Within PBE, the (11-20) facet of MgSnCTe (R3m) (7.8 Å thick layer) is found to have an electron affinity (EA) of 4.34 eV.

Within PBEsol, Sb substituting for Te in wurtzite MgTe (P63mc) (1 in 18) is found to have a ΔE_sub of 2.41 eV.

Within PBE, the (010) surface of Ta2O5 (Pmmn) (13.0 Å film) is found to have an ionization potential (IP) of 5.32 eV.

A neutral Li interstitial (Li_i) in InGaS3 (R32) (relative to the pure elements, supercell of 30 atoms) was studied in PBE, where its energy of formation equals -1.15 eV.

Within PBEsol, ScInSiGeO7 (P1) (remark: doubtful: the cell and its end members may not have kept one structure) is found to have a mixing energy relative to ScInSi2O7 and ScInGe2O7 in the C2 structure of 4.738 meV per atom.

A sheet of ZrSSe (P3m1) (thickness 1 layer) was studied in SCAN, where its calculated minimum vertical band gap equals 1.559 eV.

Within HSEsol, the (010) facet of Ge2SSe (Cm) (3.8 Å thick layer) is found to have an electron affinity (EA) of 3.80 eV.

Within r²SCAN, the (11-20) surface of MgCdZnO3 (P3m1) (9.4 Å film) (remark: doubtful: it includes the strain energy of another functional's geometry) is found to have a surface energy γ of 1.59 J/m².

Within PBEsol, In4SbAs2P (P-42m) is found to have a V/N of 29.0 Å3/atom.

Within PET-OMat-S (machine-learned potential), TiWAl (Fmm2) is found to have a K_0 of 156 GPa.

Within r²SCAN+rVV10, Al2AsSb (R3m) (remark: doubtful: it includes the strain energy of another functional's geometry) is found to have a formation energy of -0.37 eV per atom.

Within PBE, RuCuAl4 (I422) (remark: without LO-TO splitting) is found to have a highest phonon wavenumber at q = 0 (without LO–TO splitting) of 355 cm^-1.

The (001) facet of orthorhombic perovskite ScAlO3 (7.5 Å thick layer) was studied in PBE, where its mean NN distance equals 1.926 Å, its vertical distance between the film's topmost and bottommost nuclei equals 6.668 Å and its smallest interatomic separation equals 1.845 Å.

A neutral P-on-Ti antisite defect (PTi) in TiAgZn3P4 (P-43m) (relative to the pure elements, supercell of 36 atoms) was studied in PBE, where its energy of formation equals 1.03 eV.

Within PBEsol, PtCoO2 delafossite is found to have a formation energy of -0.94 eV per atom.

Ge substituting for P (site 2 of 3) in Nb4AsP3 (Cm) (under +1% of biaxial strain in the (001) plane ({101} on the underlying tetragonal axes), 1 in 9) was studied in r²SCAN (remark: doubtful), where its electronic DOS in a window of about ±0.4 eV centered on the Fermi energy equals 0.287 states/eV per atom.